DFT results

Formula, Space group, System, Functional, E_form [eV per atom]
CoRhSbAs3, P21/c, no spin, r2SCAN+rVV10, -0.40